DFT results

ZrWO4 [Pc]
functional: DFT-PBE
remark: doubtful: the cell and its end members may not have kept one structure
excess enthalpy over a mechanical mixture of P21/c ZrO<sub>2</sub> and P21/c WO<sub>2</sub>: 51.64 meV/atom

ZrW<sub>3</sub>O<sub>8</sub> [P1]
functional: DFT-PBEsol
remark: doubtful: the cell and its end members may not have kept one structure
excess enthalpy over a mechanical mixture of P21/c ZrO<sub>2</sub> and P21/c WO<sub>2</sub>: 65.80 meV/atom